| formula | symmetry | case | experiment | method | remark | result |
|---|---|---|---|---|---|---|
| SnPtS₄ | P3̄m1 | biaxial ε∥ = +1.5%, (0001) plane | - | DFT-LDA | - | calculated lowest direct band-gap energy E_dir 1.057 eV |
| Pb₂SnTiO₆ | Imm2 | - | - | GGA-PBEsol | doubtful | me* 0.38 m0 |
| GeBi₂Se₂Te₂ | - | 2D form | - | rev-vdW-DF2 | doubtful | IP 4.84 eV |
| Ru₂Ni | P4/nmm | biaxial ε∥ = -1%, (100) plane | - | vdW-DF | - | density of states within about 0.2 eV of the Fermi energy 1.278 states/eV per atom |
| VAsCl | Amm2 | - | - | vdW-DF | - | net magnetic moment μ 0.00 μB/atom |
| In₃Al₂P₄Sb | P1 | in the In₃Al₂As₄Sb lattice | - | r²SCAN | - | lowest optical phonon frequency at Γ (imaginary shown as negative) 61.02 cm⁻¹ |
| Hf2Ta3NbC6 | Cm | - | - | MACE-MPA-0 (machine-learned potential) | - | G_Hill 222.4 GPa; isotropic Young's modulus in the Voigt–Reuss–Hill (VRH) scheme 545.6 GPa |
| Pb2FeNbO6 | P4/mmm | - | PbNb0.5Fe0.5O3 (alloy, rhombohedral perovskite, R3m): density = 8.47 g/cm³ (ceramic, 298 K, X-ray density, X-ray diffraction) | GGA-PBEsol | - | theoretical density 8.852 g cm⁻³; nearest-neighbor distance averaged over all atoms 2.105 Å; a-axis length 3.953 Å; lattice constant c 7.912 Å; ⟨d⟩ from the Pb site to its 12 NNs 2.804 Å |
| BaSrRu₂O₆ | Amm2 | - | - | SevenNet-0 (machine-learned potential) | without LO-TO splitting | maximum zone-center phonon frequency (no LO-TO splitting) 461 cm⁻¹ |
| SrCrO₄ | I4₁/amd | - | - | LAK | - | me* 1.38 m0 |
| KLaSn₂O₆ | Pmm2 | - | - | r²SCAN | - | me* 0.24 m0 |
| Mg₂ZnO₃ | P3̄m1 | - | - | GGA-PBE | - | lowest optical phonon frequency at Γ (imaginary shown as negative) 130.5 cm⁻¹; ε∞ (isotropic average) 3.741; isotropically averaged refractive index n(λ → ∞) 1.934; linear birefringence (e-ray index minus o-ray index) -0.018 |
| In₃Al₂P₅ | I4̄m2 | biaxial ε∥ = -2%, (001) plane | - | GGA-PBEsol | - | hole eff. mass (directional harmonic avg.) 0.232 m0; ΔE vs. the undeformed cell 6.182 meV atom⁻¹; mean in-plane stress σ∥ (positive = tensile) -2.157 GPa |
| BaMnAu₂ | P4/mmm | - | - | SevenNet-l3i5 (machine-learned potential) | - | heat of formation -0.22 eV atom⁻¹ |
| W₃MoS₂Te₆ | Pm | biaxial ε∥ = +2%, (001) plane | - | PBE+D3(BJ) | doubtful | longest Mo–X distance (X = first-shell neighbor) 2.842 Å |
| Sc₂InAlN₄ | P2/m | applied [100]–[010] shear of +1.8% | - | GGA-PBEsol | doubtful: the k-points may have missed a band edge, or a crossing of bands | hole eff. mass (directional harmonic avg.) 0.448 m0 |